F-bearing fluorinated hexagonal La<sub>2</sub>O<sub>3</sub>(0001), restructured, after each of 0.8 O per nm² was replaced by 2 F, 1.20 nm² supercell | HSE06//r²SCAN+rVV10 | highest occupied level of the slab's upper half (relative to vacuum): -7.01 eV | lowest unoccupied level of the slab's upper half (relative to vacuum): -0.90 eV
balanced reaction WF<sub>6</sub>(g) + 6 Al(CH<sub>3</sub>)<sub>3</sub>(g) ⟶ W(s) + 3 C<sub>2</sub>H<sub>6</sub>(g) + 6 Al(CH<sub>3</sub>)<sub>2</sub>F(g) | optB88-vdW//rev-vdW-DF2 (remark: this method missed its lab check, putting depositions too far uphill) | electronic reaction energy: -7.57 eV | reaction free energy with each gas at 1 bar (200 °C): -8.36 eV | reaction free energy with each gas at 1 bar (300 °C): -8.57 eV | reaction free energy with each gas at 1 bar (400 °C): -8.77 eV
tetragonal rutile tin dioxide, point defect Au<sub>Sn</sub>, charge-state-specific ground-state geometry | r2SCAN meta-GGA (remark: the spin is unsure; one charge would lose its carrier to a band; not checked against measurements) | transition level above valence band (0/-1): 1.83 eV | pressure coefficient of the transition level's height above the valence band (0/-1): 36 meV/GPa | pressure coefficient of the transition level's depth below the conduction band (0/-1): 18 meV/GPa
alpha-Al2O3 (R-3c), F on O's site next to Hf on Al's site, charge -1, spin 1/2, about C1 symmetry, nucleus: O with 4 Al at 1.87 to 2.01 Å, 3.32 Å from the atom with the most spin | DD-PBE0 on HSE06 geometries | isotropic ¹⁷O hyperfine coupling a: -45.4 MHz | axial ¹⁷O hyperfine coupling b (A∥ = a + 2b): -6.15 MHz | quadrupole coupling eQVzz/h of ¹⁷O: 2.52 MHz | net spin on the atom (in its Voronoi cell): 0.062 electrons